compound, symmetry, method, remark, "energy of mixing ΔE_mix (reference states: In3AlP3Sb and In3AlAs3Sb, both in space group Amm2) [meV/atom]"
In3AlAsP2Sb, Ima2, HSE06 hybrid DFT, doubtful: it includes the strain energy of another functional's geometry, 2.053
orthorhombic AlIn3As2PSb, "Amm2, orthorhombic", r2SCAN meta-GGA, -, 2.207